Computed values

cubic perovskite HfSrO₃ (at a pressure of 6 GPa) was studied in PBE, where its lattice constant a equals 4.092 angstrom, its calculated density equals 7.614 g/cm³, its average nearest-neighbor distance equals 2.215 angstrom, its shortest Hf–X distance (X in the first shell) equals 2.046 angstrom, its largest Hf–ligand distance in the first coordination shell equals 2.046 angstrom and its ΔV/V0 equals -3.356 %. As measured, HfSrO3 (E2_1 (perovskite type), Pm-3m) at ambient pressure has a = 4.08 Å (listed as cubic, diffraction). As measured, HfSrO3 (perovskite) at ambient pressure has a density of 7.74 g/cm³ (from unit-cell volume). VTiO₄ in Cmmm (biaxial ε∥ = +1.6%, (100) plane) was studied in PBEsol, where its lattice constant a equals 6.402 angstrom, its cell length b equals 6.605 angstrom, its cell parameter along the c axis equals 2.921 angstrom, its calculated density equals 4.378 g/cm³, its average nearest-neighbor distance equals 1.933 angstrom and its shortest O–X distance (X in the first shell) equals 1.931 angstrom.